First-principles data

wurtzite AlN in P6₃mc, aluminum vacancy defect, charge 0, spin 3/2, about C3v symmetry, nucleus: Al with 4 N at 1.87 to 1.89 Å, 1.88 Å from the atom with the most spin, mean of 3 alike by PBEsol on HSE06 geometries => aluminum-27 nuclear quadrupole coupling eQV_zz/h 2.57 MHz, atomic spin population (Voronoi partitioning) 0.005 electrons
amorphous InGaZnO_x (In/Ga/Zn molar ratio 3/1/2), O atom (neighbours Ga at 1.83 Å (which has 4 O), Zn at 1.86 Å (4 O), In at 2.08 Å (5 O); 3.05 Å from the defect) at an O vacancy holding one H (charge +1; as H on metal; the missing O was bonded to 2 In, 1 Ga and 1 Zn; nearest metals In at 2.0 Å, In at 2.2 Å, Ga at 2.3 Å, Zn at 2.9 Å and Ga at 3.3 Å) by r2SCAN ΔSCF (remark: not checked against measurements; a learned potential made the glass; without the cell's charged background, about 0.2 eV higher per unit of positive charge) => ΔBE(O 1s) relative to the O mean in the defect-free film 0.19 eV
amorphous TiO2 with 4.1 OH per nm², reaction Ru(C6H6)(chd) → Ru(C6H6)* + chd (Ru(C6H6)(chd) = (benzene)(1,3-cyclohexadiene)ruthenium), 1.46 nm² cell, gas at 10 Pa by transition-state theory on rev-vdW-DF2//r2SCAN+rVV10 (remark: this method missed its lab check on sticking probabilities; a higher saddle may lie on the way; a lower path may exist; an upper limit; its electronic state is in doubt; one patch of a glass that a learned potential made; with estimated vibrations) => log10[k(250 °C)/s⁻¹] for the adsorbed precursor state reacting 1.5
gas-phase reaction InMe2(OiPr) + NH3 → InMe2(NH2) + iPrOH by CCSD(T)//PBE0-D3(BJ) (remark: not checked against measurements) => ΔrH(298 K) 28.1 kJ mol⁻¹
a-HfO₂ slab with 6.7 OH per nm² following Mo(CO)₆ → Mo(CO)₅(ads) + CO(g), H2 adsorbed, 1.19 nm² surface unit cell by rev-vdW-DF2//r2SCAN+rVV10 (remark: not checked against measurements; one patch of a glass that a learned potential made) => E_ads of the molecule (negative = bound) -0.10 eV
the gas-phase dissociative ionization e⁻ + HfHF → HfF + H⁺ + 2 e⁻ by PBE0-D3(BJ)//ωB97X-D3(BJ) (remark: not checked against measurements) => thermodynamic energy threshold E_thr at 0 K 16.29 eV
the gas-phase reaction ZnMe(hmds) → ZnMe + hmds, hmds: bis(trimethylsilyl)amido by CCSD(T)//PBE0-D3(BJ) (remark: not checked against measurements) => DH_298 (bond dissociation enthalpy) 421.0 kJ mol⁻¹
a (001) superlattice of rutile TiO2 and SnO2, 2 and 2 cation planes in turn, stress-free, space group P-421m by r2SCAN+rVV10 (remark: not checked against measurements) => CN_eff(Sn) 6, maximum tin offset with respect to its site in the ideal structure 0.02 Å, maximum oxygen offset with respect to its site in the ideal structure 0.08 Å